Computed values

When the metathesis reaction MoCl4 + Si2H6 → MoHCl3 + SiH3SiH2Cl in the gas phase is calculated with CCSD(T)//ωB97X-D3(BJ) (remark: not checked against measurements; its basis overbinds saddles with such heavy atoms, so the barrier is probably too low), the 298 K activation enthalpy for the triplet channel measured from the separated-reactant asymptote is 91.0 kJ mol⁻¹. When B2 Ca1 Rh2 (space group Fddd) (crystal structure from r²SCAN, cell edges a, b, c in order of increasing length) is calculated with HSE06, the resistivity–mean free path product for transport along a, constant-λ approximation is 41.7 ×10⁻¹⁶ Ω m², the ρλ along the b axis at constant λ is 38.2 ×10⁻¹⁶ Ω m², the c-axis ρ₀λ figure of merit in the constant-mean-free-path approximation is 83.5 ×10⁻¹⁶ Ω m² and the resistivity times electron mean free path (same λ for all states, from the directional mean of the conductivity) is 48.3 ×10⁻¹⁶ Ω m². When a Ga atom (bonded to 4 O; 3.23 Å from the defect) at an O vacancy holding one H (charge -1; as H on metal; the missing O was bonded to 1 In, 1 Ga and 2 Zn; nearest metals Zn at 1.6 Å, In at 1.6 Å, Zn at 2.1 Å, Zn at 2.4 Å and Ga at 2.9 Å) in non-crystalline In–Ga–Zn oxide with [In]:[Ga]:[Zn] = 1:1:4 is calculated with LAK on r2SCAN geometries (remark: such values missed their lab check; a learned potential made the glass; it may ionize in a larger cell; metals trap two of the electrons, and in HSE06 such forms are almost never as stable as charge +1), the ⁷¹Ga NMR quadrupolar coupling parameter C_Q is -7.7 MHz. When an N atom (bonded to 2 C, and to W of the surface) of intact adsorbed 1,2,4-triazole on bare W(110) (coverage 0.88 per nm²) is calculated with RPBE ΔSCF on r2SCAN+rVV10 geometries (remark: its lab check passed, but had no case like this), the N 1s BE (vs. EF, one-point calibration to experiment) is 398.21 eV. When the reaction C3H9OSi* + H* → C3H10OSi at a full inhibitor layer of chlorotrimethylsilane (bound by SiMe3Cl + H* → SiC3H9* + HCl; 2.5 per nm²) on amorphous HfO2 surface bearing 6.7 OH groups per nm² (1.19 nm² supercell) is calculated with transition-state theory on HSE06-D3(BJ)//r2SCAN+rVV10 (remark: r2SCAN+rVV10 missed its lab check on layers' densities and losses; one patch of a glass that a learned potential made), the kB T² d ln k_fwd/dT at 250 °C is 0.70 eV, the log10 k_fwd (k_fwd in s⁻¹) at 250 °C is 5.6, the Arrhenius activation energy for desorption of the gaseous product at 250 °C is 1.45 eV and the log10 k_des (k_des in s⁻¹) for the gaseous product at 250 °C is 4.4. We ran RPBE on C (space group Fd-3m) (held under 2 GPa of isotropic tension) and found that its a is 3.594 angstrom. In the lab, C (diamond, Fd-3m) at ambient pressure shows a = 3.57 Å (experimental reference value). When an O atom (bonded to 3 In and 1 Ga; to 2 In and 1 Ga without the defect; 2.93 Å from the defect) at an O vacancy holding one H (charge -1; as H on metal; the missing O was bonded to 3 In and 1 Ga; nearest metals In at 1.7 Å, Ga at 2.2 Å, In at 2.2 Å, Ga at 2.5 Å and Ga at 3.5 Å) in amorphous In-Ga-O with In:Ga = 2:1 is calculated with HSE06 on r2SCAN geometries (remark: such values missed their lab check; a learned potential made the glass; metals trap two of the electrons, and in HSE06 such forms are almost never as stable as charge +1), the C_Q (e²qQ/h) of ¹⁷O is 4.14 MHz. We ran ωB97X-D3(BJ) on gaseous BMeCl2 (name: dichloro(methyl)borane) and found that its Hirshfeld charge q(B) is 0.17 e, its Hirshfeld charge of the methyl ligand is -0.04 e and its Hirshfeld charge per Cl atom is -0.07 e. We ran r2SCAN on an In atom (bonded to 6 O at 2.10 to 2.65 Å) in non-crystalline In–Ga–Zn oxide with [In]:[Ga]:[Zn] = 2:1:1 (quenched structure 6, no defects) (remark: such values missed their lab check, which had only other elements; a learned potential made the glass) and found that its ¹¹⁵In nuclear quadrupole coupling constant (C_Q) is 256 MHz and its η (EFG) is 0.29. When an O atom (bonded to 2 Al at 1.76 to 1.79 Å and 1 Ti at 2.18 Å; 2.1 Å into the amorphous Al2O3 from the electrode's outer plane) in a stack of amorphous Al2O3 between TiN(001) electrodes is calculated with PBEsol ΔSCF on r2SCAN geometries (remark: atoms' shifts narrowly missed their lab check; one small model of the interface; the stack has a lower, rebuilt form; the oxide's binding energies are probably too high), the O 1s BE (vs. EF, calibrated to one measured line) is 531.14 eV. We ran ωB97M-V//r2SCAN+rVV10 on the ligand transfer F* + AlCl(CH3)2 → Cl* + AlF(CH3)2, which hands Cl to a top Al atom (originally bonded to 3 O and 3 F; already with 1 Cl in place of as many F) on surface-fluorinated α-Al2O3(0001), 15.3 F nm⁻² (1.37 nm² surface cell) (remark: not checked against measurements; a surface atom is also pulled from its site) and found that its reaction energy with products still adsorbed, relative to the separated reactants is 0.47 eV. When the aqueous reaction HF + Si(OH)3(OSi(OH)3) → SiF(OH)3 + Si(OH)4 (undissociated molecules at 1 mol/L in pure water, no explicit solvent) is calculated with LC-ωPBE-D3(BJ)/SMD//B3LYP-D4 (remark: checked against only a few measurements; the continuum hydrates HF too weakly), the reaction free energy at 25 °C is -31.2 kJ mol⁻¹. When gaseous CoOBr2 (name: dibromooxocobalt) is calculated with ωB97M-V//ωB97X-D3(BJ) (remark: not checked against measurements; spin-contaminated), the vertical ionisation energy (VIE) is 10.74 eV. We ran PBEsol on HSE06 geometries on a vacancy of P in zinc-blende GaP (space group F-43m) (charge +2, spin 1/2, about C3v symmetry, nucleus: Ga with 4 P at 2.35 to 2.39 Å, 3.66 Å from the atom with the most spin, mean of 3 alike) (remark: this charge is never the stable one; the isotropic part lacks core polarization) and found that its isotropic hf interaction constant a of ⁶⁹Ga is 12.1 MHz and its ⁶⁹Ga anisotropic hyperfine parameter b (A∥ = a + 2b) is 1.43 MHz. When O-deficient site (V_O) with added S close to the a-SiO2/a-InGaZnO4 interface (distance from interface 1 into the amorphous InGaZnO4: 0.8 Å) is calculated with HSE06 (remark: one site in one model; shallow levels aren't counted; includes a wider rearrangement of the stack), the stable charge state at the a-InGaZnO4 VBM is 4 e and the q(EF = E_CBM), a-InGaZnO4 is 0.00 e. When an Er atom occupying a Si lattice site in zinc-blende Ge0.5Si0.5 (ordered model, q = +1, Er relaxed off-site) is calculated with r2SCAN (remark: rough, as its electronic state depends on the k-points), the Er off-centering distance d_off is 0.80 angstrom.